Computed values

With r²SCAN, we obtain for Ti10Ga6C (P-31m, #162) a lattice parameter a of 7.583 Å and a unit cell dimension c of 5.291 Å.

With GGA-PBEsol, we obtain for the (0001) surface plane of IrCo2Al4 (R-3m, #166) (12.9 Å thick) a work function Φ of 4.54 eV.

With r²SCAN, we obtain for the (110) surface plane of ZrPdIn2 (P4/mmm, #123) (9.1 Å thick) a specific surface energy of 1.18 J m-2.

With LDA, we obtain for Ge substituting for In (site 1 of 2) in InGaAs2 (I-42m) (1 in 8) (remark: doubtful: it includes the strain energy of another functional's geometry) a substitutional energy of 0.95 eV.

With r²SCAN, we obtain for a neutral H interstitial in RbNaTa2O6 (P4/mmm) (30-atom cell, from the pure elements) an E_form of 1.13 eV.

With SCAN+rVV10, we obtain for the (110) surface plane of ZrAu (P4/mmm, #123) (10.7 Å thick) a work function Φ of 3.90 eV.

With r²SCAN+SOC, we obtain for AuCu4Zn4 (I4/mmm, #139) a density of states within about 0.4 eV of the Fermi energy of 0.263 states/eV per atom.

Calculations on the (10-10) surface plane of RuIr (P-3m1, #164) (4.7 Å thick) with PET-OMAD-S (machine-learned potential) yield a specific surface energy of 2.91 J m-2.